formula & space group & case & theory & remark & result \\
\hline
ZnLiKTe₂(100) & I4̄m2, No. 119 & film 17.3 angstroms in thickness & HSE06 & - & calculated smallest direct gap 2.131 eV \\
Sn₂Pb₃S₄Se & I4mm, No. 107 & - & r2SCAN & doubtful: it includes the strain energy of another functional's geometry & formation energy -0.55 eV per atom \\